First-principles data

Calculations on interstitial O paired with V substituting for Cu in Cu (Fm-3m) (108-site cell, d_pair = 4.09 Å, 1 host neighbor in common, CN(O–Cu) = 6) with r2SCAN meta-GGA yield a change in relaxation volume upon pair formation of -0.1 Å3, a max. displacement of a matrix atom of 0.21 angstrom, a Bader charge on V of 1.03 e, a shortest vanadium-copper distance of 2.49 angstrom, a V off-site displacement of 0.04 angstrom and a Bader charge on O of -1.15 e. Calculations on the Cu-H pair (Cu on Ru's site and interstitial H) in Ru (P63/mmc) (96-site supercell, 3.56 Å apart, sharing 2 host neighbours, H beside 6 Ru) with r2SCAN meta-GGA yield a change in relaxation volume upon pair formation of -0.1 Å3, a max. displacement of a matrix atom of 0.04 angstrom, a Bader charge on Cu of 0.06 e, a shortest copper-ruthenium distance of 2.65 angstrom, a Cu off-site displacement of 0.00 angstrom and a Bader charge on H of -0.20 e. With r2SCAN meta-GGA, we obtain for the O–O interstitial–interstitial complex in Mo (Im-3m) (108-site cell, d(O–O) = 2.53 Å, 1 host neighbor in common, CN(O–Mo) = 5 for each) a change in relaxation volume upon pair formation of -0.1 Å3, a max. displacement of a matrix atom of 0.42 angstrom, a q_Bader(O), lower of 2 distinct values of -1.25 e, a Bader charge on O (higher of 2 distinct values) of -1.24 e, a minimum O–Mo separation (smallest of its 2 different values) of 1.94 angstrom and a shortest O-Mo interatomic distance, higher of 2 distinct values of 1.97 angstrom. Calculations on the N_Ni–N_Ni pair (both N atoms off-center) in NiSi (Pnma) (MnP-type structure, 96-site supercell, pair separation 3.08 Å, lattice-site separation 3.34 Å, 1 common host neighbor, each N coordinated to 3 Si and 1 Ni) with r2SCAN meta-GGA yield a change in relaxation volume upon pair formation of 1.7 Å3, a max. displacement of a matrix atom of 0.46 angstrom, a Bader charge on N of -2.17 e, a shortest nitrogen-silicon distance of 1.80 angstrom and a N off-site displacement of 1.04 angstrom.